Calculated properties

ZnZrMg (space group P4/nmm) / HSE06 / incompressibility 65 GPa